{"compound": "CsCl-type CsI", "space_group": "Pm-3m, no. 221", "method": "revPBE", "remark": "of the electrons alone, at long wavelengths", "index of refraction": 1.71, "birefringence δ": 0.000, "experiment": "refractive index = 1.84 (at 420 nm, Na-activated scintillator)"}